Computed values

Mn4SiP (Pnma), (114) surface, slab: large by RPBE => E_ads(H) from RPBE -0.84 eV, E_ads(N) from RPBE -1.39 eV, RPBE adsorption energy difference E_ads(H) − E_ads(N) 0.548 eV
YSb3Se6 (P21/m, monoclinic) by DD-r²SCANH with spin-orbit coupling => calculated bandgap 1.11 eV
SrZn2O3 (Immm, orthorhombic) by DFT-r2SCAN => formation enthalpy -2.06 eV per atom
γ-Ba4Ta2O9 (P63/m, hexagonal), (10-14) slab by band alignment in G0W0 (on r²SCAN's bands) => G0W0 ionization potential of the most stable surface 6.87 eV, G0W0 electron affinity of the most stable surface 0.67 eV
AgGaTeSe (I212121, orthorhombic), O_i defect by the study of a defect (r²SCAN+rVV10, against HSE06's band edges) => E_form (mid-gap Fermi level, growth conditions favoring the defect) 1.80 eV, ΔE_f of the interstitial (E_F at mid-gap, μ of the pure element) -1.06 eV
YSeBr (Pmmn) by DFT-HSE06 => calculated bandgap 3.30 eV
Nb4AlGeC2 (P-6m2, hexagonal) by DFT-r2SCAN => formation enthalpy -0.58 eV per atom
Zn3W2O9 (P21/m, monoclinic) by DFT-HSE06 (remark: without LO-TO splitting) => highest-frequency Γ mode without LO–TO splitting 1030 1/cm
rock-salt CrN (Fm-3m), interstitial F by r²SCAN+U => single-atom fluorine binding energy in the host -3.18 eV, change in cell volume induced by one extra fluorine atom 14.0 Å3, total magnetic moment of the cell with one extra F atom relative to the pristine cell 1 μB
LaPt2Al (Pnma, orthorhombic) by DFT-r2SCAN => V/N 20.8 Å3/atom
Ta3SiC2 (P63/mmc, hexagonal), (10-10) slab, slab: large by RPBE => E_ads(O) from RPBE -1.118 eV
RbLaSiS4 (Pnma, orthorhombic) by DFT-r2SCAN => V/N 27.2 Å3/atom